Simulation summary

We ran r2SCAN on an O vacancy with added F near the interface of orthorhombic Hf0.5Zr0.5O2(100) on amorphous SiO2 (3.0 Å into the orthorhombic Hf0.5Zr0.5O2 from interface 1) (remark: one site in one model; shallow levels aren't counted) and found that its stable charge across the gap of orthorhombic Hf0.5Zr0.5O2 is 1 e.